{"formula": "Li6BaBi2Te", "sg": "R3m", "xc": "HSE06+D3", "calculated electronic band gap [eV]": 0.89}